## Ag4Zn2Ge [Cmmm, no. 65]
HSE06 results
calculated E_gap: 0.0 eV

## V2NSb [P63/mmc]
HSE06 results
calculated E_gap: 0.0 eV

## Fr2WOCl5 [I4mm], at 2 GPa
PBEsol results
calculated E_gap: 0.0 eV

## CuPbAsO4 [P-1, no. 2]
DD-RSH-CAM results
calculated E_gap: 4.5 eV

## CrFePd8Au2 [Fmmm, no. 69]
HSE06 results
remark: not the ground state
calculated E_gap: 0.0 eV

## Sc2ZnAg [Fm-3m, no. 225]
WC results
calculated E_gap: 0.0 eV

## RbKPdBr4 [Pmmm, no. 47], +1.12% [001]/[100] shear strain
HSE06 results
calculated E_gap: 2.6 eV

## BaSr2Tl3S3Cl3 [Cm, no. 8], biaxial ε∥ = -1%, (001) plane
optPBE-vdW results
calculated E_gap: 2.8 eV

## ordered Sc0.5Ga0.5N [Pmc21, no. 26]
DSH results
calculated E_gap: 4.0 eV

## PtSbTe [Pmn21, no. 31]
BLYP results
calculated E_gap: 0.0 eV

## MgTiIrPt [I-4m2, no. 119]
r2SCAN+SOC results
calculated E_gap: 0.0 eV

## K4IClBr2 [I-4, no. 82], biaxial ε∥ = +2.25%, (001) plane
HSEsol results
calculated E_gap: 5.0 eV

## Y2Ti2SiGe [Imma, no. 74]
LDA results
calculated E_gap: 0.0 eV

## YRhH6 [R-3m, no. 166]
LDA results
calculated E_gap: 0.8 eV

## ordered Zr0.5Ti0.5B2 [P6/mmm, no. 191]
HSE06 results
calculated E_gap: 0.0 eV

## GaP [Cmc21, no. 36]
MN15-L results
calculated E_gap: 1.9 eV
expt.: GaP (F-43m): band gap 2.2 eV

## Mg2SnS3O [Cm, no. 8], +5.4% [001]/[010] shear strain
HSE06 results
calculated E_gap: 1.3 eV

## LaLu3O6 [R3, no. 146], with the lattice vectors of LaY3O6
DSH results
calculated E_gap: 6.8 eV

## Cd2HgZnTe4 [Pm, no. 6]
AM05 results
calculated E_gap: 0.3 eV

## IrAl4 [R-3m, no. 166]
HISS results
calculated E_gap: 0.0 eV

## ordered TiIn0.5Al0.5 [I-4m2, no. 119]
HSE06 results
calculated E_gap: 0.0 eV

## Cu2MgIn2Se5 [Cm, no. 8]
SCAN0 results
calculated E_gap: 1.7 eV

## Hf2WAl3 [R-3m, no. 166], +3% [0001] uniaxial strain
HSE06 results
calculated E_gap: 0.0 eV

## InGa3P2As2 [P3m1], at 1 GPa
r2SCAN+D4 results
calculated E_gap: 1.1 eV